First-principles data

tetragonal Al₅Co₂Ir₂Rh [P4/mmm], constrained to the RhCo₂Ni₂Al₅ lattice; r²SCAN; C13 199.8 GPa; C33 402.1 GPa; C44 173.0 GPa; maximum atom-resolved spin moment 0.564 Bohr magnetons; Hill-averaged Poisson ratio 0.269; longitudinal acoustic velocity (polycrystalline average) 6.827 km s⁻¹
rhombohedral Br₂KTl [R3̄m]; PBEsol; C13 15.53 GPa; C33 23.78 GPa; C44 13.60 GPa; Hill-averaged Poisson ratio 0.314; longitudinal acoustic velocity (polycrystalline average) 2.441 km s⁻¹; polycrystalline shear wave velocity 1.272 km s⁻¹
rhombohedral CoSi₂Ti₂V [R3m]; r²SCAN; C13 78.22 GPa; C33 245.8 GPa; C44 78.75 GPa; maximum atom-resolved spin moment 1.669 Bohr magnetons; Hill-averaged Poisson ratio 0.268; longitudinal acoustic velocity (polycrystalline average) 7.175 km s⁻¹
rhombohedral AsClSr₂ [R3̄m]; HISS; C13 17.24 GPa; C33 40.14 GPa; C44 16.27 GPa; Hill-averaged Poisson ratio 0.249; longitudinal acoustic velocity (polycrystalline average) 3.804 km s⁻¹; polycrystalline shear wave velocity 2.199 km s⁻¹
tetragonal CaPbSSe [P4mm]; PBEsol; C13 17.56 GPa; C33 134.2 GPa; C44 19.23 GPa; Hill-averaged Poisson ratio 0.263; longitudinal acoustic velocity (polycrystalline average) 4.128 km s⁻¹; polycrystalline shear wave velocity 2.342 km s⁻¹
tetragonal Ir₂RuZr [P4/mmm]; PBEsol; C13 224.2 GPa; C33 412.9 GPa; C44 194.0 GPa; Hill-averaged Poisson ratio 0.287; longitudinal acoustic velocity (polycrystalline average) 5.457 km s⁻¹; polycrystalline shear wave velocity 2.982 km s⁻¹
trigonal BeSe₂TeZn₂ [P3m1]; PBEsol; C13 35.02 GPa; C33 124.3 GPa; C44 28.26 GPa; Hill-averaged Poisson ratio 0.282; longitudinal acoustic velocity (polycrystalline average) 4.500 km s⁻¹; polycrystalline shear wave velocity 2.479 km s⁻¹
rhombohedral Br₆Cu₂Rh [R3̄], constrained to the Cu₂RhCl₆ lattice; rVV10; C13 45.56 GPa; C33 74.40 GPa; C44 9.16 GPa; maximum atom-resolved spin moment 0.255 Bohr magnetons; Hill-averaged Poisson ratio 0.395
trigonal Cl₂Mg₂Te [P3̄m1]; rev-vdW-DF2; C13 12.65 GPa; C33 30.93 GPa; C44 10.51 GPa; Hill-averaged Poisson ratio 0.248; longitudinal acoustic velocity (polycrystalline average) 3.841 km s⁻¹; polycrystalline shear wave velocity 2.223 km s⁻¹
PuFe3B2 [P6/mmm]; PBEsol (remark: doubtful); C13 162.9 GPa; C33 368.1 GPa; C44 147.0 GPa; maximum atom-resolved spin moment 4.132 Bohr magnetons; Hill-averaged Poisson ratio 0.267; longitudinal acoustic velocity (polycrystalline average) 5.874 km s⁻¹
BeHgGeSe4 [I-4]; r²SCAN; C13 37.00 GPa; C33 63.94 GPa; C44 33.14 GPa; Hill-averaged Poisson ratio 0.274; longitudinal acoustic velocity (polycrystalline average) 3.605 km s⁻¹; polycrystalline shear wave velocity 2.012 km s⁻¹
rhombohedral Lu₂SeSn [R3̄m]; HSE06; C13 42.71 GPa; C33 104.1 GPa; C44 52.36 GPa; Hill-averaged Poisson ratio 0.261; longitudinal acoustic velocity (polycrystalline average) 3.422 km s⁻¹; polycrystalline shear wave velocity 1.945 km s⁻¹
Sr2RhAl [R3m]; HSE06; C13 10.41 GPa; C33 34.11 GPa; C44 4.53 GPa; Hill-averaged Poisson ratio 0.363; longitudinal acoustic velocity (polycrystalline average) 3.181 km s⁻¹; polycrystalline shear wave velocity 1.476 km s⁻¹
VCrIr6 [P4/mmm]; LDA; C13 246.7 GPa; C33 617.1 GPa; C44 299.8 GPa; maximum atom-resolved spin moment 1.247 Bohr magnetons; magneto-crystalline anisotropy energy per atom (positive values indicate an easy axis) -0.086 meV atom⁻¹; K_MCA (> 0 for an easy axis) -1.037 MJ/m³
tetragonal Al₅NiTaTi [P4/mmm]; r²SCAN; C13 76.99 GPa; C33 233.9 GPa; C44 96.85 GPa; maximum atom-resolved spin moment 0.581 Bohr magnetons; Hill-averaged Poisson ratio 0.242; longitudinal acoustic velocity (polycrystalline average) 6.514 km s⁻¹
tetragonal NiPt₆Ru [P4/mmm], constrained to the RuIr₆Ni lattice; PBEsol; C13 303.8 GPa; C33 492.7 GPa; C44 158.4 GPa; Hill-averaged Poisson ratio 0.344; longitudinal acoustic velocity (polycrystalline average) 5.170 km s⁻¹; polycrystalline shear wave velocity 2.524 km s⁻¹
tetragonal Ir₂PtZr [P4/mmm]; r²SCAN; C13 201.9 GPa; C33 427.7 GPa; C44 196.3 GPa; Hill-averaged Poisson ratio 0.256; longitudinal acoustic velocity (polycrystalline average) 5.271 km s⁻¹; polycrystalline shear wave velocity 3.020 km s⁻¹
trigonal CdPbS₃Sn [P3m1]; PBEsol; C13 52.64 GPa; C33 92.52 GPa; C44 32.40 GPa; Hill-averaged Poisson ratio 0.326; longitudinal acoustic velocity (polycrystalline average) 4.000 km s⁻¹; polycrystalline shear wave velocity 2.031 km s⁻¹
tetragonal CsLiTe₂Zn [I4̄m2]; LDA; C13 21.41 GPa; C33 42.10 GPa; C44 20.92 GPa; Hill-averaged Poisson ratio 0.250; longitudinal acoustic velocity (polycrystalline average) 3.214 km s⁻¹; polycrystalline shear wave velocity 1.855 km s⁻¹
hexagonal Cu₃V [P6₃/mmc]; r²SCAN (remark: not the ground state); C13 72.51 GPa; C33 238.6 GPa; C44 46.14 GPa; maximum atom-resolved spin moment 2.066 Bohr magnetons; Hill-averaged Poisson ratio 0.337; longitudinal acoustic velocity (polycrystalline average) 4.993 km s⁻¹
rhombohedral Br₃La [R3̄]; HSE06+D3; C13 2.19 GPa; C33 9.07 GPa; C44 1.93 GPa; Hill-averaged Poisson ratio 0.349
trigonal Mo₄S₂Se₅Te [P3m1]; GFN1-xTB (tight binding) (remark: doubtful: it relaxed to a cell whose proportions differ from the given one's by over 8%); C13 12.62 GPa; C33 88.51 GPa; C44 7.62 GPa; Hill-averaged Poisson ratio 0.283
PbGeTeO6 [P312]; PBEsol; C13 63.00 GPa; C33 122.2 GPa; C44 43.14 GPa; Hill-averaged Poisson ratio 0.301; longitudinal acoustic velocity (polycrystalline average) 5.141 km s⁻¹; polycrystalline shear wave velocity 2.744 km s⁻¹
trigonal AgIrS₂ [P3̄m1]; vdW-DF-cx; C13 90.92 GPa; C33 120.8 GPa; C44 2.48 GPa; Hill-averaged Poisson ratio 0.441